DFT results

[r2SCAN] La5Al5Sn [#187]: imaginary dielectric function ε_2 (interband only) at 3 eV = 16, imaginary dielectric function ε_2 (interband only) at 5 eV = 7.4
[r2SCAN+SOC] BeSO4·4H2O [I-4c2]: band gap E_g including spin-orbit coupling (r2SCAN) = 6.19 eV
[r2SCAN+U shifted to the HSE06 gap] VP4O12 [#15]: refractive index at 589 nm for light polarized along b = 1.70, refractive index along c* at a wavelength of 589 nm = 1.72, n (E ∥ a, λ = 589 nm) = 1.91
[r2SCAN+rVV10] C8H20Cu4N2O18P4 [P-1]: elastic constant C44 = 28.5 GPa, elastic constant C55 = 14.0 GPa, elastic constant C66 = 12.6 GPa, elastic constant C14 = -11.6 GPa, elastic constant C15 = 0.9 GPa, elastic constant C16 = -1.4 GPa